Calculated properties

Within DFT-r2SCAN, amorphous Al₀.₅₇Si₀.₃₅Na₀.₀₈O₁.₅₉₅ (remark: a learned potential made the glass) is found to have a static dielectric constant of 6.67.
Within r²SCAN with HSE06's shift, amorphous As6Se67S27 (remark: a learned potential made the glass; this method failed a lab check: Tauc gap, between like materials) is found to have a theoretical Tauc band gap of 1.56 eV.
amorphous B₁₃Fe₈₀W₇ was studied in DFT-r2SCAN (remark: a learned potential made the glass), where its dens. equals 8.605 g/cc, its average coordination number Z equals 12.4, its avg. bond length equals 2.540 Å and its ΔEf equals 0.121 eV atom⁻¹.
Within r²SCAN with HSE06's shift, amorphous Si₀.₅₃Mg₀.₃₄Y₀.₁₃O₁.₅₉₅ (remark: a learned potential made the glass) is found to have a theoretical Tauc band gap of 6.15 eV and a refractive index n at λ = 633 nm of 1.626.
amorphous Si (mass density 2.262 g cm⁻³) was studied in r²SCAN with HSE06's shift (remark: a learned potential made the glass; this method failed a lab check: refractive index), where its refractive index n at λ = 633 nm equals 4.249.
Within r²SCAN+rVV10, amorphous Al₀.₅₃B₀.₂₈Na₀.₁₄Ti₀.₀₅O₁.₃₈₅ (remark: a learned potential made the glass) is found to have a dens. of 2.683 g/cc, an E of 84.9 GPa, an average coordination number of the cations of 4.22, an avg. bond length of 1.837 Å and a ΔEf of -2.93 eV atom⁻¹.
amorphous Y₀.₃₇Al₀.₃₅Si₀.₂₈OxNy (N/(N+O) = 0.1) was studied in r²SCAN with HSE06's shift (remark: a learned potential made the glass), where its theoretical Tauc band gap equals 5.54 eV and its refractive index n at λ = 633 nm equals 1.794.
Within r²SCAN with HSE06's shift, amorphous As₃₀Ge₂₉Se₄₁ (remark: a learned potential made the glass) is found to have a refractive index n at λ = 1550 nm of 3.129.
Within DFT-HSE06, amorphous Si₀.₆₉Ta₀.₃₁OxNy (N/(N+O) = 0.36) (remark: a learned potential made the glass) is found to have a theoretical band gap Eg including band-tail states of 3.34 eV.
amorphous Si₃₆Ti₃₇Zr₂₇ was studied in DFT-r2SCAN (remark: a learned potential made the glass), where its dens. equals 5.002 g/cc, its average coordination number Z equals 11.8, its avg. bond length equals 2.910 Å and its ΔEf equals -0.537 eV atom⁻¹.
Within r²SCAN+rVV10, amorphous C–H (56 at.% C and 44 at.% H, mass density 1.827 g cm⁻³) (remark: a learned potential made the glass) is found to have an E of 122 GPa, an average coordination number Z of 3.39, an avg. bond length of 1.467 Å, a ΔEf of 0.122 eV atom⁻¹ and a pressure of 7.8 GPa.
Within r²SCAN+rVV10, amorphous Zn₀.₆₅Ga₀.₃₅O₁.₁₇₅ (remark: a learned potential made the glass) is found to have a dens. of 5.350 g/cc, an E of 94.0 GPa, an average coordination number of the cations of 4.21, an avg. bond length of 1.944 Å and a ΔEf of -1.72 eV atom⁻¹.